Simulation summary

According to PET-MAD-S 1.6+D3(BJ) (machine-learned potential), monoclinic ZrHf3Se5Te3 (space group Cm) has a shear modulus (Hill average) of 21.21 GPa, a Young's modulus (Hill average) of 51.41 GPa and a Poisson's ratio (Hill average) of 0.212.

At the MS0 level, the (100) surface of BaPtPdIn2 (space group P4/nmm) (9.5 Å film) (remark: doubtful: the cells may differ in a second way, such as a distortion that only some of them made, so their differences needn't come from the stated change) shows a work function of 3.40 eV.

At the DFT-PBEsol level, Pd5Se2 (space group C2/c) shows an elastic Debye temperature of 224.3 K.

At the r2SCAN+SOC level, the (110) face of cubic InZnBa2 (space group Fm-3m) (5.8 Å thick) shows a work function of 2.46 eV.

According to DFT-PBEsol, monoclinic Ni2SnSe2S (space group C2/m) has a formation energy of -0.37 eV/atom.

At the DFT-HSE06 level, neutral interstitial H (H_i) in orthorhombic AgNa2P (space group Cmcm) (32-atom cell, chemical potentials of the pure elements) (remark: doubtful: it includes the strain energy of another functional's geometry) shows a formation energy of 0.94 eV.

At the DFT-PBEsol level, Ta replacing Nb (Ta_Nb) (site 1 of 3) in monoclinic RuNb5 (space group C2/m) (substituted fraction x = 1/20) shows a substitution energy of -0.11 eV.

At the r2SCAN+D3(BJ)-ATM level, the (100) face of tetragonal InTi8 (space group I4/mmm) (13.3 Å thick) shows a work function of 3.23 eV.